Computed values

Task: estimate the r²SCAN result for Ge diffusion along the coincidence interface between Rh (111) and the O-terminated (0001) face of α-quartz SiO₂ (13:4 supercell match, relative rotation 13.9°, with the strain (-1.5% and -1.5%) applied to SiO₂) (remark: this method missed its lab check; an idealized interface; metastable, as the host can rebuild around the defect).
Answer: E(Ge interstitial or interstitialcy) − E(most stable Ge state there) 0.55 eV